Simulation summary

Within DFT-r2SCAN, tetragonal intermetallic CoIr2 (#139) is found to have an imaginary part of the interband dielectric function at 3 eV of 17 and an imaginary part of the interband dielectric function at 5 eV of 6.6.